Ba2Zn2GeSn (P-6m2, No. 187) / HSE06 / density of states N(E) averaged over approximately EF ± 0.2 eV: 0.222 states/eV per atom
Zr2AlN (R3m, No. 160), on the lattice of Zr2GaN / vdW-DF2 / density of states N(E) averaged over approximately EF ± 0.2 eV: 0.452 states/eV per atom / Fermi-surface average of vF: 4.103 10⁵ m/s